Simulation summary

1. gas-phase dissociative ionization e⁻ + Si(vinyl)Cl → SiCl⁺ + C2H3 + 2 e⁻: ωB97M-V//ωB97X-D3(BJ) (remark: not checked against measurements) thermochemical threshold Eth(0 K) 10.78 eV
2. clean (001) face of TiSi2 in the C54 structure, F atom (bonded to C, and to Ti of the surface) of intact adsorbed hexafluoroacetylacetone (enol), at a coverage of 0.64/nm²: r2SCAN ΔSCF on r2SCAN+rVV10 geometries (remark: not checked against measurements; the thin slab distorts; the surface is metastable, as it has a lower form) core-level F 1s binding-energy shift (relative to F bonded to C in gaseous Hhfac, 1.34 Å from its heavy neighbour, after adding the adsorbate-free surface's work function) -2.33 eV, initial-state part of the F 1s shift (relative to F bonded to C in gaseous Hhfac, 1.34 Å from its heavy neighbour, after adding the adsorbate-free surface's work function) 0.33 eV, final-state (screening) part of the F 1s shift (relative to F bonded to C in gaseous Hhfac, 1.34 Å from its heavy neighbour, after adding the adsorbate-free surface's work function) -2.66 eV
3. hydroxylated m-ZrO2(-111) (4.5 bridging OH nm⁻²), reaction O-H* + O-Zr(NMe2)3* → (O)2Zr(NMe2)2* + HNMe2 (later ligand exchange; following O-H* + Zr(NMe2)4 → O-Zr(NMe2)3* + HNMe2; the grafted Zr is bonded to two O of the surface), surface supercell of 1.33 nm²: r2SCAN+rVV10 net Bader charge of the reacting O atom at the saddle point -1.30 e, net Bader charge of the reacting H atom at the saddle point 0.56 e, net Bader charge of the reacting N atom at the saddle point -1.24 e
4. W (110), bare, reaction HfCp(NMe2)3 → C11H22HfN3* + H* (by C-H scission; HfCp(NMe2)3 = (cyclopentadienyl)tris(dimethylamido)hafnium) at a full inhibitor layer of benzaldehyde (bound by benzaldehyde → C7H5O* + ½ H2; 2.0 per nm²), 1.48 nm² slab cell, gas phase at 10 Pa: transition-state theory on r2SCAN+rVV10 (remark: not checked against measurements; a product has no bond to the surface, and might desorb; an unconfirmed saddle; assumes that the H is carried off; with estimated vibrations) log10 of the net turnover frequency in s⁻¹ at 150 °C, neglecting competing reactions -4.8, log10 of the net turnover frequency in s⁻¹ at 250 °C, neglecting competing reactions -5.3, log10 of the net turnover frequency in s⁻¹ at 350 °C, neglecting competing reactions -5.5
5. the reaction CH3C(C)C(C)CH* → CH2C(C)C(C)CH* + H* on Ru(10-11): harmonic transition-state theory on optB88-vdW//rev-vdW-DF2 (remark: the same calculation in rev-vdW-DF2 missed its lab check on barriers) log₁₀ of the forward rate constant kf (s⁻¹) at 200 °C 7.1, log₁₀ of the forward rate constant kf (s⁻¹) at 300 °C 8.0, log₁₀ of the forward rate constant kf (s⁻¹) at 400 °C 8.7, log10 kb (s⁻¹ per site, unit coverages) at 300 °C 6.2
6. a bilayer of α-In2Se3-type In2S3 (fourfold side down) midway between AbBcA BaAcB and AbBcA CbBaC stacking, sites lettered from the bottom, anions in capitals: rev-vdW-DF2 (remark: not checked against measurements; rough, as the gap is nearly or fully closed; a layer's own planes slip at some shifts, so it may keep its form only by symmetry) potential step (top vacuum minus bottom vacuum) -2554.5 mV
7. Ge:Te (Fd-3m, [Te] = 6.8×10²⁰ cm⁻³, 1.56% of Ge sites), periodic dopants in charge state q = 0, undoped lattice parameters from r2SCAN, w/o SOC, CB edge taken as Ec(L): LAK on r2SCAN geometries (remark: the same calculation in HSE06 missed its lab check) computed bandgap shift of the undoped host with the same number of added electrons and a uniform compensating background -0.013 eV
8. amorphous indium gallium zinc oxide with an atomic ratio of In:Ga:Zn = 1:1:2, O atom (bonded to 1 In and 2 Ga; 3.40 Å from the defect) at an O vacancy holding two H (charge +2; as one H on metal and a hydroxyl; the missing O was bonded to 1 In and 3 Zn; nearest metals Zn at 2.0 Å, Zn at 2.0 Å, In at 2.1 Å, Zn at 2.4 Å and Zn at 3.6 Å): HSE06 on r2SCAN geometries (remark: such values missed their lab check; a learned potential made the glass) ¹⁷O quadrupolar coupling constant C_Q 4.18 MHz